{"compound": "NbPO5", "space_group": "P4/nmm", "system": "-0.8% biaxial strain in the (100) plane", "method": "HSE06 hybrid DFT", "cell length c [Å]": 4.121, "density [g/cc]": 4.005, "mean nearest-neighbour distance [Å]": 1.585, "min. Nb–1NN distance [Å]": 1.737, "maximum first-shell Nb–neighbour separation r_max [Å]": 1.986, "strain perpendicular to the (100) plane [%]": 0.298}
{"compound": "lanthanum indate (LaInO3)", "space_group": "P63/mmc", "system": "[11-20] axis strained uniaxially by -2%", "method": "r2SCAN meta-GGA", "cell length c [Å]": 12.42, "density [g/cc]": 6.422, "mean nearest-neighbour distance [Å]": 2.170, "min. La–1NN distance [Å]": 2.421, "maximum first-shell La–neighbour separation r_max [Å]": 2.439, "mean transverse normal strain [%]": 0.702}